Computed values

When Cr$_{5}$S$_{8}$ in C2/m, monoclinic is calculated with r2SCAN+rVV10, the ρ is 3.87 g/cm^3, the E$_{compound}$ − E$_{competing}$ phases is 27 meV per atom, the atomization energy per atom is 4.33 eV/atom and the D(E$_{F}$) is 0.20 per eV per atom.